Calculated properties

r²SCAN+D3(BJ)-ATM predicts that CaGe₄O₉ (C2) has an electron band mass of 0.36 m₀. optB88-vdW gives Nb₂AlC (R3̄m) (+1.5% biaxial strain parallel to (0001)) an electronic density of states near the Fermi level (within about 0.2 eV) of 0.534 states/eV per atom and an average v_F of 4.177 10⁵ m/s. r²SCAN+SOC gives MoRh (P4/mmm) an electronic density of states near the Fermi level (within about 0.2 eV) of 0.508 states/eV per atom. optB88-vdW predicts that RbKAuAs (P2₁/m) (-0.75% biaxial strain parallel to (010)) has a calculated direct band gap of 0.993 eV. GW (G0W0@r²SCAN) predicts that ZnAl2ZrN4 (Pm) has a calculated direct band gap of 3.866 eV. DFT (PBEsol) predicts that LuAlSn (P6̄m2) has an electronic density of states near the Fermi level (within about 0.2 eV) of 0.576 states/eV per atom, a c11 of 75.85 GPa, a c12 of 79.46 GPa, a c13 of 55.75 GPa, a c33 of 100.1 GPa and a c44 of 50.81 GPa. DFT-LDA gives Ca₂CdSO₆ (R3̄) (remark: doubtful: it includes the strain energy of another functional's geometry) a formation energy from the elements of -2.2 eV/atom. r2SCAN meta-GGA gives Co2AgAl (P3m1) (+2% uniaxial strain along [1-100]) a mean atomic volume of 14 A^3/atom. PET-OMat-S (machine-learned potential) gives Sc2ZrIn (Pmm2) a bulk modulus B_0 of 65 GPa. HSEsol predicts that BaSrPtI (P2₁/m) has a mean atomic volume of 34 A^3/atom. HSE06 hybrid DFT predicts that Zr₃C₂ (P3̄m1) has a mean atomic volume of 16 A^3/atom. DFT-LDA predicts that Ta2PtAl3 (R-3m) has an electronic density of states near the Fermi level (within about 0.2 eV) of 0.444 states/eV per atom. DFT (PBEsol) predicts that Cd4Hg2STe5 (P3m1) has a bulk modulus B_0 of 43 GPa. PET-MAD-S 1.6 (machine-learned potential) predicts that Cu2P (Fm-3m) has a mean atomic volume of 13 A^3/atom. HSE12s+SOC gives Ti₃WPd₂ (Cmmm) (3 GPa) an electronic density of states near the Fermi level (within about 0.2 eV) of 0.725 states/eV per atom. r2SCAN meta-GGA gives Sc₃SbGa₄O₁₂ (P2) a harmonic mean of the directional hole effective masses of 1.756 m₀ and a maximum phonon frequency at Γ (simulation cell) of 773.2 cm^-1.